According to DFT (r2SCAN), Li3NiH6 (C2/m) (on the lattice of Li3RhH6) has a N(E) within ~0.2 eV of E_F of 0.260 states/eV per atom.
At the DFT (LDA) level, Al2B3As3Sb2 (#44) shows a N(E) within ~0.2 eV of E_F of 0.073 states/eV per atom.
At the LAK level, rock-salt titanium carbide (#225) shows a N(E) within ~0.2 eV of E_F of 0.117 states/eV per atom.
At the LAK level, TiPtSi2 (#47) shows a N(E) within ~0.2 eV of E_F of 0.524 states/eV per atom and an average band velocity magnitude at E_F of 4.998 10⁵ m/s.
At the revTPSS level, PdCu2Al3 (P4/mmm) (+1.6% biaxial strain in the (001) plane) shows a N(E) within ~0.2 eV of E_F of 0.257 states/eV per atom.
According to TM, Mo4GaGeC2 (#187) (uniaxially strained by -4.5% along [0001]) has a N(E) within ~0.2 eV of E_F of 0.525 states/eV per atom.
At the PBEsol+SOC level, CoCr2Se4 (C2/m) (-1.5% biaxial strain in the (001) plane) shows a N(E) within ~0.2 eV of E_F of 0.747 states/eV per atom, a largest local spin magnetic moment μ_spin of 2.692 μB and a maximum absolute m_orb over all atomic sites of 0.028 μB.
According to DFT (r2SCAN), MnPtAl (#194) has a N(E) within ~0.2 eV of E_F of 0.318 states/eV per atom, a degree of spin polarisation around E_F of -3.49 %, an isotropic shear modulus μ (Hill approximation) of 57.45 GPa, a Young's modulus (Voigt–Reuss–Hill average) of 153.4 GPa, an elastic stiffness coefficient c11 of 287.1 GPa and an elastic stiffness coefficient c12 of 141.3 GPa.
At the vdW-DF2 level, NbSn2S4Se2 (#156) shows a N(E) within ~0.2 eV of E_F of 0.387 states/eV per atom.
At the DFT-PBEsol level, V4CuNi3 (#42) ((001) plane strained biaxially by +0.75%) shows a N(E) within ~0.2 eV of E_F of 1.150 states/eV per atom, a strain-induced change in total energy of 1.433 meV per atom and a mean in-plane stress σ_∥ (positive = tensile) of 2.743 GPa.
At the BEEF-vdW level, AgCo4Ni3 (P3m1) shows a N(E) within ~0.2 eV of E_F of 1.130 states/eV per atom, a degree of spin polarisation around E_F of -71.86 % and a largest local spin magnetic moment μ_spin of 1.741 μB.
At the MS-B86bl level, Ba6MgHg (#139) shows a N(E) within ~0.2 eV of E_F of 1.272 states/eV per atom.
At the DFT (r2SCAN) level, Sc4Sb3Se (#65) ((001) plane strained biaxially by +0.5%) shows a N(E) within ~0.2 eV of E_F of 0.300 states/eV per atom, a strain-induced change in total energy of 0.466 meV per atom and a mean in-plane stress σ_∥ (positive = tensile) of 0.694 GPa.
According to r²SCAN+rVV10, LiY2Cu2 (#127) (remark: doubtful) has a N(E) within ~0.2 eV of E_F of 0.804 states/eV per atom.
According to WC, Nb5Pd (#65) has a N(E) within ~0.2 eV of E_F of 0.855 states/eV per atom.
According to hybrid DFT (HSE06), CaZrPI (R3m) (remark: doubtful: the average over energy may be far from the value at the Fermi level itself, and can even change the other way) has a N(E) within ~0.2 eV of E_F of 0.214 states/eV per atom.